First-principles data

Crystal & Symmetry & Case & Theory & Remark & Isotropic hyperfine parameter a for ¹⁸³W [MHz] \\
\hline
ordered Hf0.5Zr0.5O2 & Pc, #7 & W(Hf)-Al(Hf) complex, polar orthorhombic phase, Hf and Zr in alternate (001) planes, charge 0, spin 1/2, about C1 symmetry, nucleus: W with 7 O at 1.89 to 2.29 Å, part of the defect and with the most spin & DD-PBE0 on HSE06 geometries & transition-metal guests' couplings missed their lab check; much of the isotropic part may be the PAW potential's error; the PAW potential made test molecules' isotropic parts too large; the orbital term is left out, and may be large; the isotropic part lacks core polarization & -195 \\
m-hafnium dioxide & - & W(Hf)-Ca(Hf) complex, charge -2, spin 1, about C1 symmetry, nucleus: W with 7 O at 1.97 to 2.21 Å, part of the defect and with the most spin & PBEsol on HSE06 geometries & transition-metal guests' couplings missed their lab check; much of the isotropic part may be the PAW potential's error; the PAW potential made test molecules' isotropic parts too large; the orbital term is left out, and may be large; the isotropic part lacks core polarization & -109 \\